First-principles data

| Formula | Symmetry | System | Method | Remark | Result | measured |
|---|---|---|---|---|---|---|
| Hf2TiN3 | P21/m | S substituting for N (next to 5 Hf and 1 Ti), 1 in 12 | GGA-PBEsol | - | mean density of states in a window of roughly ±0.4 eV centred on E_F 0.361 states/eV per atom | - |
| D024 TiPd3 | No. 194 | Pb at the Ti position (PbTi) (site 2 of 2), 1/12 substitution | HSEsol | - | mean density of states in a window of roughly ±0.4 eV centred on E_F 0.236 states/eV per atom | - |
| tetragonal Au | No. 139 | substitutional Cd (CdAu), 1/36 substitution | r2SCAN meta-GGA | - | mean density of states in a window of roughly ±0.4 eV centred on E_F 0.265 states/eV per atom | - |
| WC-type WN | - | Zn at the W position (ZnW), 1/18 substitution | HSE06 hybrid DFT | - | mean density of states in a window of roughly ±0.4 eV centred on E_F 0.359 states/eV per atom | - |
| cubic Sc6Al2N | No. 225 | Ga at the Al position (GaAl), 1/8 substitution | r2SCAN meta-GGA | - | mean density of states in a window of roughly ±0.4 eV centred on E_F 0.826 states/eV per atom | - |
| tetragonal LaNiGe3 | No. 107 | Si at the Ge position (SiGe) (5-fold site), 1/15 substitution | TM | - | mean density of states in a window of roughly ±0.4 eV centred on E_F 0.278 states/eV per atom | - |
| Al2C | P-3m1 | Sn substituting for Al, 1 in 18 | HISS | - | mean density of states in a window of roughly ±0.4 eV centred on E_F 0.081 states/eV per atom | - |
| monoclinic Nb2V5Mo5 | No. 12 | - | r2SCAN meta-GGA | - | mean density of states in a window of roughly ±0.4 eV centred on E_F 0.889 states/eV per atom | - |
| Ge6Si5C3 | Cm | neutral Ge interstitial, 28-atom cell | r2SCAN+SOC | - | mean density of states in a window of roughly ±0.4 eV centred on E_F 0.112 states/eV per atom | - |
| Ge4C | P-1 | Bi substituting for Ge (site 1 of 4), 1 in 24 | DFT-LDA | - | mean density of states in a window of roughly ±0.4 eV centred on E_F 0.120 states/eV per atom | - |
| orthorhombic PuWC2 | No. 62 | - | PBEsol+SOC | - | mean density of states in a window of roughly ±0.4 eV centred on E_F 1.088 states/eV per atom; largest on-site spin moment 3.113 μB; maximum on-site orbital magnetic moment (absolute value) 1.894 μB | - |
| hexagonal Pt2Ni3Cu5 | No. 187 | Au at the Pt position (AuPt), x_Au = 25% | optB86b-vdW | - | mean density of states in a window of roughly ±0.4 eV centred on E_F 0.967 states/eV per atom; largest on-site spin moment 0.194 μB | - |
| Ca6AuZn5 | C2/m | Al substituting for Zn (next to 8 Ca), 1 in 15 | HSE06 hybrid DFT | - | mean density of states in a window of roughly ±0.4 eV centred on E_F 0.509 states/eV per atom | - |
| orthorhombic Mg3WN3 | No. 63 | - | BLYP | - | mean density of states in a window of roughly ±0.4 eV centred on E_F 0.057 states/eV per atom | - |
| hexagonal FeCoAs | No. 189 | Ni at the Fe position (NiFe), 1/9 substitution | GGA-PBEsol | - | mean density of states in a window of roughly ±0.4 eV centred on E_F 0.844 states/eV per atom; spin polarization around the Fermi energy -59.20 %; total magnetization of the cell 17.23 μB; largest on-site spin moment 2.034 μB | - |
| orthorhombic CrIn2Se4 | No. 74 | neutral In antisite on the Se site (InSe) (next to 2 Cr and 2 In), supercell of 28 atoms | r2SCAN meta-GGA | - | mean density of states in a window of roughly ±0.4 eV centred on E_F 0.269 states/eV per atom; spin polarization around the Fermi energy 24.23 %; total magnetization of the cell 14.65 μB; largest on-site spin moment 3.523 μB | - |
| L12 Ni3Fe | - | - | r2SCAN+rVV10 | - | mean density of states in a window of roughly ±0.4 eV centred on E_F 0.601 states/eV per atom; spin polarization around the Fermi energy -56.72 %; largest on-site spin moment 3.198 μB | ordered moment = 3.1 μB (single crystal, for Fe, 300 K, atomically ordered, neutron scattering) |
| 4H-Ag | P63/mmc | - | HSE12s | - | mean density of states in a window of roughly ±0.4 eV centred on E_F 0.237 states/eV per atom | - |
| rhombohedral Mg3ZrCu4 | No. 166 | Mo at the Zr position (MoZr), 1/4 substitution | r2SCAN meta-GGA | - | mean density of states in a window of roughly ±0.4 eV centred on E_F 0.418 states/eV per atom | - |
| Ca5Hg3 | Fmmm | - | r2SCAN+SOC | - | mean density of states in a window of roughly ±0.4 eV centred on E_F 0.777 states/eV per atom | - |
| tetragonal Ti2Ag | No. 139 | - | DFT-LDA | - | mean density of states in a window of roughly ±0.4 eV centred on E_F 0.831 states/eV per atom | - |
| rhombohedral Zr2Nb3Fe | No. 166 | Mo at the Fe position (MoFe), 1/4 substitution | mBEEF | - | mean density of states in a window of roughly ±0.4 eV centred on E_F 0.975 states/eV per atom | - |
| tetragonal CaPtIn5 | No. 123 | Zn at the Pt position (ZnPt), 1/4 substitution | SG4 | - | mean density of states in a window of roughly ±0.4 eV centred on E_F 0.396 states/eV per atom | - |
| Sc3As2Te | C2/m | - | GGA-PBEsol | - | mean density of states in a window of roughly ±0.4 eV centred on E_F 0.351 states/eV per atom; polycrystalline shear modulus in the Voigt-Reuss-Hill approximation 53.60 GPa; aggregate Young's modulus Y (VRH) 132.6 GPa; Hill-averaged Poisson ratio 0.237; longitudinal acoustic velocity (polycrystalline average) 5.392 km/s; polycrystalline shear wave velocity 3.165 km/s | - |
| Sb4SeTe5 | Imm2 | neutral Sb vacancy (site 2 of 4), 30-atom cell | TASK | doubtful: the cells may differ in a second way, such as a distortion that only some of them made, so their differences needn't come from the stated change | mean density of states in a window of roughly ±0.4 eV centred on E_F 0.417 states/eV per atom | - |
| rhombohedral CuFeO2 | - | Zn at the Cu position (ZnCu), x_Zn = 25% | GGA-PBEsol | doubtful: two programs disagree under PBEsol | mean density of states in a window of roughly ±0.4 eV centred on E_F 0.578 states/eV per atom; spin polarization around the Fermi energy -48.25 % | - |
| rhombohedral Te3As4 | No. 166 | neutral Te vacancy (VTe) (6-fold site), supercell of 49 atoms | r2SCAN+SOC | - | mean density of states in a window of roughly ±0.4 eV centred on E_F 0.343 states/eV per atom | - |
| tetragonal Mo2C | No. 140 | - | HSE06 hybrid DFT | - | mean density of states in a window of roughly ±0.4 eV centred on E_F 0.452 states/eV per atom | - |
| monoclinic Sr2ZnGa2 | No. 12 | neutral Zn antisite on the Ga site (ZnGa) (4-fold site), supercell of 30 atoms | HSE06 hybrid DFT | - | mean density of states in a window of roughly ±0.4 eV centred on E_F 0.488 states/eV per atom | - |
| hexagonal ZrPtAl | No. 189 | - | LDA (VWN) | doubtful: the cells may differ in a second way, such as a distortion that only some of them made, so their differences needn't come from the stated change | mean density of states in a window of roughly ±0.4 eV centred on E_F 0.635 states/eV per atom | - |
| tetragonal CaPd2In7 | No. 139 | neutral In vacancy (VIn) (10-fold site), supercell of 30 atoms | vdW-DF-cx | - | mean density of states in a window of roughly ±0.4 eV centred on E_F 0.434 states/eV per atom | - |
| tetragonal HfIrRhSn | No. 119 | - | mBEEF | doubtful | mean density of states in a window of roughly ±0.4 eV centred on E_F 0.354 states/eV per atom | - |